DFT results

Within MACE-MPA-0 (machine-learned potential), PtIn₇ (space group Fm-3m, no. 225) is found to have a shear modulus (Hill average) of 5.87 GPa, a Young's modulus (Hill average) of 16.97 GPa, an elastic constant C11 of 58.02 GPa, an elastic constant C12 of 48.03 GPa, an elastic constant C44 of 6.54 GPa and a Poisson's ratio (Hill average) of 0.445. Within MACE-MPA-0 (machine-learned potential), La₃Li₃Bi₄ (space group I-43d, no. 220) is found to have a shear modulus (Hill average) of 29.64 GPa, a Young's modulus (Hill average) of 71.58 GPa, an elastic constant C11 of 83.21 GPa, an elastic constant C12 of 19.57 GPa, an elastic constant C44 of 28.27 GPa and a Poisson's ratio (Hill average) of 0.207. Within SevenNet-l3i5 (machine-learned potential), Pb2V3O8 (space group C2/m) is found to have a shear modulus (Hill average) of 22.47 GPa, a Young's modulus (Hill average) of 61.53 GPa, a Poisson's ratio (Hill average) of 0.369, a longitudinal speed of sound in a polycrystal of 4.136 km/s, a transverse speed of sound in a polycrystal of 1.886 km/s and an elastic Debye temperature of 262.2 K. Within DFT (PBEsol), Y₄CSn₂ (space group I4/mmm, no. 139) is found to have a shear modulus (Hill average) of 43.01 GPa, a Young's modulus (Hill average) of 107.8 GPa, an elastic constant C11 of 164.8 GPa, an elastic constant C12 of 23.19 GPa, an elastic constant C13 of 31.42 GPa and an elastic constant C33 of 154.7 GPa. Ge₂CdS₂Te (space group P-3m1, no. 164) was studied in MACE-MPA-0 (machine-learned potential), where its shear modulus (Hill average) equals 27.25 GPa, its Young's modulus (Hill average) equals 71.34 GPa, its elastic constant C11 equals 95.03 GPa, its elastic constant C12 equals 43.11 GPa, its elastic constant C13 equals 49.41 GPa and its elastic constant C33 equals 87.04 GPa. CrWPt₆ (space group P-6m2, no. 187) was studied in MACE-MPA-0 (machine-learned potential), where its shear modulus (Hill average) equals 91.20 GPa, its Young's modulus (Hill average) equals 244.5 GPa, its elastic constant C11 equals 419.1 GPa, its elastic constant C12 equals 202.1 GPa, its elastic constant C13 equals 169.4 GPa and its elastic constant C33 equals 385.6 GPa. Within PET-OMat-S (machine-learned potential), NaFe₂Sb₂ (space group I4/mmm, no. 139) is found to have a shear modulus (Hill average) of 10.64 GPa, a Young's modulus (Hill average) of 28.74 GPa, an elastic constant C11 of 40.68 GPa, an elastic constant C12 of 38.28 GPa, an elastic constant C13 of 16.13 GPa and an elastic constant C33 of 65.26 GPa. Zr₂ZnAl (space group P4/mmm, no. 123) was studied in SevenNet-l3i5 (machine-learned potential) (remark: doubtful: it relaxed to a cell whose proportions differ from the given one's by over 8%), where its shear modulus (Hill average) equals 30.22 GPa, its Young's modulus (Hill average) equals 82.53 GPa, its elastic constant C11 equals 129.5 GPa, its elastic constant C12 equals 94.95 GPa, its elastic constant C13 equals 93.82 GPa and its elastic constant C33 equals 105.4 GPa. Co₇Ge (space group Fm-3m, no. 225) was studied in SevenNet-l3i5 (machine-learned potential), where its shear modulus (Hill average) equals 66.15 GPa, its Young's modulus (Hill average) equals 174.9 GPa, its elastic constant C11 equals 197.1 GPa, its elastic constant C12 equals 146.8 GPa, its elastic constant C44 equals 123.5 GPa and its Poisson's ratio (Hill average) equals 0.322. Within r2SCAN meta-GGA, Mg₃BN₃ (space group P4/mmm, no. 123) is found to have a shear modulus (Hill average) of 59.29 GPa, a Young's modulus (Hill average) of 153.8 GPa, an elastic constant C11 of 299.9 GPa, an elastic constant C12 of 17.80 GPa and an elastic constant C13 of 53.31 GPa. Within r2SCAN meta-GGA, Rb₂CaSnTe₄ (space group I-42m, no. 121) is found to have a shear modulus (Hill average) of 7.68 GPa, a Young's modulus (Hill average) of 19.89 GPa, an elastic constant C11 of 28.43 GPa, an elastic constant C12 of 6.45 GPa and an elastic constant C13 of 8.72 GPa. Within EAM (force field), Zr₄Mo₃ (space group C2/m, no. 12) is found to have a shear modulus (Hill average) of 34.91 GPa, a Young's modulus (Hill average) of 97.47 GPa, a Poisson's ratio (Hill average) of 0.396, a longitudinal speed of sound in a polycrystal of 5.005 km/s, a transverse speed of sound in a polycrystal of 2.076 km/s and an elastic Debye temperature of 261.5 K. Within EAM (force field), Co3Pt2Fe3 (space group R-3m) is found to have a shear modulus (Hill average) of 83.01 GPa, a Young's modulus (Hill average) of 224.1 GPa, an elastic constant C11 of 395.1 GPa, an elastic constant C12 of 190.8 GPa, an elastic constant C13 of 159.5 GPa and an elastic constant C33 of 424.4 GPa. La₄CuO₇ (space group C2/m, no. 12) was studied in MACE-MPA-0 (machine-learned potential), where its shear modulus (Hill average) equals 48.33 GPa, its Young's modulus (Hill average) equals 127.4 GPa, its Poisson's ratio (Hill average) equals 0.318, its longitudinal speed of sound in a polycrystal equals 5.253 km/s, its transverse speed of sound in a polycrystal equals 2.716 km/s and its elastic Debye temperature equals 363.5 K. HgZn3Se4 (space group P-4m2) was studied in Stillinger-Weber (force field), where its shear modulus (Hill average) equals 24.52 GPa, its Young's modulus (Hill average) equals 64.80 GPa, its elastic constant C11 equals 101.0 GPa, its elastic constant C12 equals 37.52 GPa, its elastic constant C13 equals 45.66 GPa and its elastic constant C33 equals 85.45 GPa. Ni₃CuO (space group Pm-3m, no. 221) was studied in PET-OMat-S (machine-learned potential), where its shear modulus (Hill average) equals 37.70 GPa, its Young's modulus (Hill average) equals 97.93 GPa, its elastic constant C11 equals 137.9 GPa, its elastic constant C12 equals 52.73 GPa, its elastic constant C44 equals 34.75 GPa and its Poisson's ratio (Hill average) equals 0.299. K₂GeCl₆ (space group I4/m, no. 87) was studied in DFT (PBEsol), where its shear modulus (Hill average) equals 5.58 GPa, its Young's modulus (Hill average) equals 14.85 GPa, its elastic constant C11 equals 26.50 GPa, its elastic constant C12 equals 6.36 GPa and its elastic constant C13 equals 11.98 GPa. Within MACE-MPA-0+D3(BJ) (machine-learned potential), Ta₄Ir₅Sb₅ (space group I-4, no. 82) is found to have a shear modulus (Hill average) of 31.68 GPa, a Young's modulus (Hill average) of 89.74 GPa, an elastic constant C11 of 217.5 GPa, an elastic constant C12 of 159.9 GPa, an elastic constant C13 of 158.0 GPa and an elastic constant C33 of 221.8 GPa. CsLiCdF₆ (space group P-31c, no. 163) was studied in PET-MAD-S 1.6 (machine-learned potential), where its shear modulus (Hill average) equals 10.29 GPa, its Young's modulus (Hill average) equals 27.00 GPa, its elastic constant C11 equals 38.83 GPa, its elastic constant C12 equals 19.42 GPa, its elastic constant C13 equals 15.34 GPa and its elastic constant C33 equals 37.97 GPa. Within EAM (force field), Ti (space group Fm-3m, no. 225) is found to have a shear modulus (Hill average) of 34.02 GPa, a Young's modulus (Hill average) of 91.54 GPa, an elastic constant C11 of 119.9 GPa, an elastic constant C12 of 87.82 GPa, an elastic constant C44 of 55.99 GPa and a Poisson's ratio (Hill average) of 0.345. In experiments on Ti (P63/mmc), the Young's modulus is 106 GPa (tensile) and the Poisson's ratio is 0.35 (298 K). In experiments on Ti (phase not stated), the shear modulus is 44 GPa (298 K, from measured Young's modulus and Poisson's ratio, impulse excitation). Within PET-MAD-S 1.6 (machine-learned potential), Mg5BeS3Se3 (space group P3m1) is found to have a shear modulus (Hill average) of 19.63 GPa, a Young's modulus (Hill average) of 52.59 GPa, an elastic constant C11 of 81.48 GPa, an elastic constant C12 of 41.23 GPa, an elastic constant C13 of 37.87 GPa and an elastic constant C33 of 95.52 GPa. Within PET-OMat-S (machine-learned potential), LaIrGe₂ (space group Cmcm, no. 63) is found to have a shear modulus (Hill average) of 33.62 GPa, a Young's modulus (Hill average) of 90.51 GPa, a Poisson's ratio (Hill average) of 0.346, a longitudinal speed of sound in a polycrystal of 3.918 km/s, a transverse speed of sound in a polycrystal of 1.901 km/s and an elastic Debye temperature of 229.6 K. V₅Mo₄ (space group P-3m1, no. 164) was studied in PET-OMat-S (machine-learned potential), where its shear modulus (Hill average) equals 43.08 GPa, its Young's modulus (Hill average) equals 121.0 GPa, its elastic constant C11 equals 265.3 GPa, its elastic constant C12 equals 171.1 GPa, its elastic constant C13 equals 194.6 GPa and its elastic constant C33 equals 248.6 GPa. V₂WNb₂ (space group R-3m, no. 166) was studied in MACE-MPA-0 (machine-learned potential), where its shear modulus (Hill average) equals 28.75 GPa, its Young's modulus (Hill average) equals 82.25 GPa, its elastic constant C11 equals 242.5 GPa, its elastic constant C12 equals 175.7 GPa, its elastic constant C13 equals 176.8 GPa and its elastic constant C33 equals 228.1 GPa. Pt4Zn3Al (space group I4/mmm) was studied in SevenNet-0 (machine-learned potential), where its shear modulus (Hill average) equals 26.31 GPa, its Young's modulus (Hill average) equals 75.07 GPa, its elastic constant C11 equals 203.7 GPa, its elastic constant C12 equals 148.7 GPa, its elastic constant C13 equals 160.2 GPa and its elastic constant C33 equals 196.0 GPa. Mn2SeTe (space group P3m1) was studied in r2SCAN meta-GGA (remark: not the ground state), where its shear modulus (Hill average) equals 13.39 GPa, its Young's modulus (Hill average) equals 36.74 GPa, its elastic constant C11 equals 66.51 GPa, its elastic constant C12 equals 39.95 GPa, its elastic constant C13 equals 36.02 GPa and its elastic constant C33 equals 71.92 GPa. C₂₀H₂₈Br₂O₄ (space group P2₁/c, no. 14) was studied in rVV10, where its shear modulus (Hill average) equals 3.99 GPa, its Young's modulus (Hill average) equals 10.85 GPa and its Poisson's ratio (Hill average) equals 0.360. ordered In₀.₄Ga₀.₆N (space group R3m, no. 160) was studied in PET-MAD-S 1.6 (machine-learned potential), where its shear modulus (Hill average) equals 77.84 GPa, its Young's modulus (Hill average) equals 201.4 GPa, its elastic constant C11 equals 284.4 GPa, its elastic constant C12 equals 103.8 GPa, its elastic constant C13 equals 85.13 GPa and its elastic constant C33 equals 351.0 GPa. HfTa₂WC₃ (space group R3m, no. 160) was studied in PET-OMat-S (machine-learned potential), where its shear modulus (Hill average) equals 142.9 GPa, its Young's modulus (Hill average) equals 362.6 GPa, its elastic constant C11 equals 484.1 GPa, its elastic constant C12 equals 145.9 GPa, its elastic constant C13 equals 152.2 GPa and its elastic constant C33 equals 484.5 GPa. Within PET-OMat-S (machine-learned potential), NaLiNb2Te4 (space group P-3m1) is found to have a shear modulus (Hill average) of 28.12 GPa, a Young's modulus (Hill average) of 71.16 GPa, an elastic constant C11 of 101.2 GPa, an elastic constant C12 of 39.52 GPa, an elastic constant C13 of 27.74 GPa and an elastic constant C33 of 72.17 GPa. In4Te2SeS (space group R3m) was studied in rVV10, where its shear modulus (Hill average) equals 13.27 GPa, its Young's modulus (Hill average) equals 34.30 GPa, its elastic constant C11 equals 54.99 GPa, its elastic constant C12 equals 19.31 GPa, its elastic constant C13 equals 17.19 GPa and its elastic constant C33 equals 36.04 GPa. MgYAu₂ (space group Amm2, no. 38) was studied in PET-OMAD-S (machine-learned potential), where its shear modulus (Hill average) equals 25.47 GPa, its Young's modulus (Hill average) equals 68.98 GPa, its energy relative to the P63/mmc structure equals 95.96 meV/atom, its Poisson's ratio (Hill average) equals 0.354, its longitudinal speed of sound in a polycrystal equals 3.366 km/s and its transverse speed of sound in a polycrystal equals 1.599 km/s.